First-principles data

Crystal  Symmetry  Method  Result
orthorhombic TiTa₂W₂C₅  Imm2, No. 44  PET-OMat-S (machine-learned potential)  atomic volume 11 Å^3/atom
tetragonal ordered W₀.₅Mo₀.₅Se₃  P4/mmm, No. 123  PET-OMAD-S (machine-learned potential)  elastic modulus C44 10.66 GPa